Calculated properties

monoclinic As₂O₄Sr (space group C2)
functional: r2SCAN+rVV10
energy above hull: 13 meV/atom
cohesive energy: 4.78 eV/atom
density: 4.08 g/cm³

CaAlB3O7 (space group Cmme)
functional: HSE06 hybrid DFT
calculated least direct gap: 7.26 eV
calculated band gap with spin-orbit coupling: 7.26 eV

Pt2MnAl (space group I4/mmm)
functional: r2SCAN meta-GGA
plasma frequency: 5.04 eV
rms Fermi velocity: 7.50 ×10⁵ m/s
resistivity times mean free path: 15.4 ×10⁻¹⁶ Ω m²
lowest plasma frequency: 2.61 eV
highest plasma frequency: 5.90 eV
resistivity times mean free path along best axis: 11.6 ×10⁻¹⁶ Ω m²

monoclinic B₂CrO₄ (space group C2/c)
functional: r2SCAN+U
mean electron mass: 1.80 electron masses

tetragonal AtFr₄O₅ (space group I4)
functional: r2SCAN+rVV10 shifted to the HSE06 gap
refractive index at long wavelengths: 1.97
electronic permittivity: 3.89
refractive index at 589 nm: 2.09
birefringence at long wavelengths: 0.127
birefringence at 589 nm: 0.424
onset of direct absorption at 1 per μm: 1.68 eV

monoclinic K₂SbSe₄Y (space group P2/m)
functional: r2SCAN + SOC
valence spin splitting: 0.00 meV
valence spin splitting coefficient α: 0.00 eV Å
conduction spin splitting: 0.00 meV
conduction spin splitting coefficient α: 0.00 eV Å

tetragonal CdNaPSe₄ (space group I4̄)
functional: r2SCAN+rVV10 shifted to the HSE06 gap
refractive index at 589 nm (across c): 2.41
refractive index at 589 nm (along c): 2.26

rhombohedral AgBr₆LiSn₂ (space group R3)
functional: r2SCAN+rVV10 shifted to the HSE06 gap
onset of direct absorption at 1 per μm: 3.53 eV
calculated onset above band gap: 0.15 eV
onset of direct absorption at 10 per μm: 3.60 eV
direct absorption at 589 nm: 0.00 per μm
efficiency of an ideal solar cell 0.5 μm thick by direct absorption: 1.1 %

tetragonal AsBa₄Se₃ (space group I4/mmm)
functional: r2SCAN+rVV10
energy of formation: -2.0 eV per atom

orthorhombic Ba₂Bi₃Pd (space group Pmm2)
functional: r2SCAN+rVV10
states at Fermi level with spin-orbit coupling: 0.38 per eV per atom

orthorhombic AgAu₃La₃ (space group Imm2)
functional: r2SCAN meta-GGA
plasma frequency: 3.25 eV
rms Fermi velocity: 4.02 ×10⁵ m/s
resistivity times mean free path: 20.3 ×10⁻¹⁶ Ω m²
lowest plasma frequency: 2.41 eV
highest plasma frequency: 3.70 eV
resistivity times mean free path along best axis: 16.1 ×10⁻¹⁶ Ω m²

tetragonal MgSn₃Sr (space group I4̄m2)
functional: r2SCAN meta-GGA
states at the Fermi level: 0.44 per eV per atom

tetragonal MgPrSi₂ (space group I4₁/amd)
functional: r2SCAN meta-GGA
field gradient Vzz (Mg): 0.38 ×10²¹ V/m²
field gradient's asymmetry (Mg): 0.40
quadrupole coupling size (Mg): 1.85 MHz
highest NQR line (Mg): 0.539 MHz

monoclinic SSe₅Sr₆ (space group C2/m)
functional: r2SCAN+rVV10
elastic constant (C46): 11.9 GPa

hexagonal AgAuLa₂Si₂ (space group P6̄m2)
functional: r2SCAN meta-GGA
bulk modulus: 87 GPa

monoclinic O₆PPbV (space group P2₁/c)
functional: r2SCAN meta-GGA
hole mass (along b): 1.6 m_e
hole mass (at 2° from a): 2.7 m_e
hole mass (at 2° from the normal to the ab plane): 5.4 m_e